compound; symmetry; functional; result
Ho5S7; C2/m; r2SCAN; (ρλ)_max (worst transport axis) 290 ×10⁻¹⁶ Ω m²
Hg2ZnS3; Cmc21; r2SCAN; "conduction-band density-of-states effective mass 0.087 m_0; electron effective density of states (Nc) at 300 K 6.4e+17 per cm³; energy separation between the two lowest conduction bands 1.30 eV; effective hole mass 0.89 m_0; m*_DOS,h 1.2 m_0; effective density of states at the valence band edge at 300 K 3.1e+19 per cm³"
NiCo2FeSe6; R3; r2SCAN; "Ni local moment 0.50 Bohr magnetons; Fe local moment 2.05 Bohr magnetons"
CaEuFeNbO6; F-43m; r2SCAN+U; "reflectivity at 450 nm 15 %; reflectivity at 550 nm 14 %; reflectivity at 633 nm 16 %; reflectivity at 650 nm 16 %"
Ba3Sc2NpO9; P-3m1; r2SCAN; "conduction-band density-of-states effective mass 20 m_0; electron effective density of states (Nc) at 300 K 2.3e+21 per cm³; CB1–CB2 separation within the CBM spin channel 0.00 eV; ΔE from CBM to opposite-spin CBM 0.08 eV; m*_DOS,h 22 m_0; effective density of states at the valence band edge at 300 K 2.6e+21 per cm³"
C13H10BrNO; P21; r2SCAN+rVV10; "conduction-band density-of-states effective mass 4.6 m_0; electron effective density of states (Nc) at 300 K 2.5e+20 per cm³; energy separation between the two lowest conduction bands 0.00 eV; effective hole mass 4.2 m_0; m*_DOS,h 9.2 m_0; effective density of states at the valence band edge at 300 K 7e+20 per cm³"
LaRh4Bi12; Im-3; r2SCAN+rVV10; V/N 27.1 Å3/atom
Cs3Na2CeBr9; P-3m1; HSE06; computed E_gap 1.40 eV
TaPt9Al2; P4/mmm; r2SCAN; N(EF) 0.39 per eV per atom
LaY2Mg2; Cmcm; r2SCAN; "closest Y–Mg contact distance 3.27 Å; closest La–Mg contact distance 3.40 Å"
Mg3IrSn3; P63/mmc; r2SCAN; E_f -0.22 eV/atom
NpTi2O6; C2/m; r2SCAN shifted to the HSE06 gap; "direct-transition absorption onset at α = 1 × 10⁴ cm⁻¹ 3.49 eV; computed blueshift of the absorption onset from the bandgap 0.06 eV; direct-transition absorption onset at α = 10 × 10⁴ cm⁻¹ 4.29 eV; direct optical absorption coefficient α at λ = 589 nm 0.00 per μm; theoretical maximum power conversion efficiency of a 0.5 μm thick solar cell from direct absorption 1.3 %"
Ba3Cu2Ga3; C2/m; r2SCAN; bulk modulus K 33 GPa
FrBiF6; R-3; r2SCAN with spin–orbit coupling; "magnitude of the valence-band spin splitting 0.00 meV; spin-splitting coefficient αVB 0.00 eV Å; conduction-band spin splitting 0.00 meV; coefficient α of the linear-in-k spin splitting in the conduction band 0.00 eV Å"
Zr4TiBi; C2/c; r2SCAN; "Vzz(Ti) 3.95 ×10²¹ V/m²; Ti quadrupolar asymmetry parameter ηQ 0.26; absolute value of eQV_zz/h at the titanium nucleus 23.6 MHz; highest-frequency Ti NQR line 5.02 MHz; Vzz(Bi) -30.3 ×10²¹ V/m²; Bi quadrupolar asymmetry parameter ηQ 0.25"
Na2PbRh2O6; C2/m; r2SCAN with spin–orbit coupling; "magnitude of the valence-band spin splitting 0.00 meV; spin-splitting coefficient αVB 0.00 eV Å; conduction-band spin splitting 0.00 meV; coefficient α of the linear-in-k spin splitting in the conduction band 0.00 eV Å"
Sc8C3N; R-3m; r2SCAN; (ρλ)_max (worst transport axis) 112 ×10⁻¹⁶ Ω m²
La4AgZn; P4/mmm; r2SCAN; "lightness (L*) 84; CIELAB red-green coordinate a* -2; b* coordinate in CIELAB colour space 4; CIELAB chroma 4"
C6H4CuNO2; Fdd2; r2SCAN+rVV10; "hole eff. mass (a direction) 2.1 m_0; hole eff. mass (c direction) 7.1 m_0"
Cu9Zn2Ga; P4/mmm; r2SCAN; "reflectivity at 450 nm 53 %; reflectivity at 550 nm 64 %; reflectivity at 633 nm 85 %; reflectivity at 650 nm 88 %"
C11H15BINO4; P21; r2SCAN+rVV10; "carbon 2p occupation number per atom 2.8; DOS-weighted average of E − E_VBM over occupied C 2p states -4.76 eV; hydrogen 1s occupation number per atom 0.6; DOS-weighted average of E − E_VBM over occupied H 1s states -5.84 eV; boron 2p occupation number per atom 1.3; DOS-weighted average of E − E_VBM over occupied B 2p states -4.68 eV"
Zr6RuO; P-1; r2SCAN; "σ_abs/V for a small spherical nanoparticle in water at λ = 400–700 nm 12 μm²/μm³; σ_abs/V for a small spherical nanoparticle in water at λ = 700–1350 nm 4.2 μm²/μm³"
ordered Cs0.5K0.5BF4; R-3m; r2SCAN; "average Cs Bader charge 0.96 e; average K Bader charge 0.92 e; average B Bader charge 2.52 e; average F Bader charge -0.86 e"
Ca3Al2Ge2; C2/m; r2SCAN; "Ca 3d contribution to N(EF) in states per eV per Ca atom 0.25; Al 3p contribution to N(EF) in states per eV per Al atom 0.32; Ge 4s contribution to N(EF) in states per eV per Ge atom 0.018; Ge 4p contribution to N(EF) in states per eV per Ge atom 0.30"